DD-PBE0 on HSE06 geometries run on β-Si3N4 (space group P63/m), Al on Si's site next to a vacancy of N, charge -1, spin 1/2, on the N site with 3 Si at a mean 1.73 Å, about Cs symmetry, nucleus: N with 3 Si at 1.73 to 1.76 Å, 3.6 Å from the atom with the most spin, mean of 2 alike finished: isotropic ¹⁴N hfcc = 8.72 MHz, ¹⁴N anisotropic hyperfine constant b (A∥ = a + 2b) = 0.81 MHz, ¹⁴N nuclear quadrupole coupling constant = -2.36 MHz, spin-up minus spin-down electron count in the atom's Voronoi cell = 0.015 electrons